Computed values

- NiPtCl6 (R3): r2SCAN+rVV10 bulk elastic modulus 24 GPa
- cubic Na4SiS4 (sodium orthothiosilicate) (P-43m): PBE ΔHf -0.98 eV per atom
- orthorhombic MnF3 (manganese(III) fluoride) (Fmmm): r2SCAN+U ΔHf -2.64 eV per atom [observed: MnF3 (C2/c): formation enthalpy -1071.1 kJ/mol (298 K)]
- CuSnF7 (I4mm): r²SCAN theoretical band gap Eg 1.11 eV
- trigonal Pd(OH)2 (P-3m1): HSE06 theoretical minimum direct band gap 3.02 eV
- orthorhombic TaFeAs (Pnma), compare: mixture: PBE against the same mixture formation energy from competing phases (GGA-PBE) -27 meV/atom
- monoclinic CsVN2 (C2/c): r2SCAN+rVV10 mean atomic volume 22.1 Å^3/atom
- tetragonal Ta2ReB2 (P4/mbm): r²SCAN ΔHf -0.77 eV per atom
- Ca3TlAs (Cmmm): r²SCAN magnetic moment 0.00 Bohr magnetons per atom